Calculated properties

PdSnF₈ (space group Imm2) was studied in r²SCAN+rVV10, where its density equals 5.00 g/cm³, its energy above competing phases equals 37 meV/atom and its cohesive energy equals 3.50 eV/atom. Within r²SCAN+U, Ni₁₀O₁₁ (space group C2/m) is found to have a largest atomic moment of 1.75 μB, a magnetisation of 0.00 T and a lead of parallel spins over the best other order of -56.2 meV per magnetic atom. Within r2SCAN, CdSnBi (space group C2/m) is found to have a formation energy of 0.05 eV/atom. Ba₂TaMoO₆ (space group P4/mmm) was studied in HSE06, where its volume equals 13.7 Å³/atom.